Calculated properties

Within transition-state theory on HSE06-D3(BJ)//r2SCAN+rVV10, H2O adsorbed on a full inhibitor layer of butanethiol (bound by BuSH + OH* → C4H9S* + H2O; 5.6 per nm²) on Cu$_2$O(100) with 5.6 bridging OH/nm² (model of native copper oxide) (in-plane cell area 1.43 nm²) (remark: r2SCAN+rVV10 missed its lab check on layers' densities and losses) is found to have an Arrhenius activation energy for molecular desorption (250 °C) of 0.02 eV, a base-10 logarithm of the rate constant for desorption of the intact molecule in s⁻¹ at 150 °C of 12.8, a base-10 logarithm of the rate constant for desorption of the intact molecule in s⁻¹ at 250 °C of 12.9, a base-10 logarithm of the rate constant for desorption of the intact molecule in s⁻¹ at 350 °C of 12.9 and a base-10 logarithm of the rate constant for desorption of the intact molecule in s⁻¹ at 450 °C of 12.9.
Within transition-state theory on ωB97M-V//r2SCAN+rVV10, the reaction O-H* + AlMe2(OiPr) → O-AlMe2* + iPrOH (AlMe2(OiPr) = isopropoxodimethylaluminium) on a-SiO$_2$ with an OH site density of 4.1 sites/nm² (supercell area 1.45 nm², p$_{gas}$ = 10 Pa) (remark: r2SCAN+rVV10 missed its lab check on sticking probabilities; an upper limit; no saddle was found; one patch of a glass that a learned potential made; the slab has a lower form) is found to have a log10 of the net rate per site in s⁻¹ at 150 °C, ignoring competing reactions of 4.4, a log10 of the net rate per site in s⁻¹ at 250 °C, ignoring competing reactions of 4.3, a log10 of the net rate per site in s⁻¹ at 350 °C, ignoring competing reactions of 4.3 and a log10 of the net rate per site in s⁻¹ at 450 °C, ignoring competing reactions of 4.3.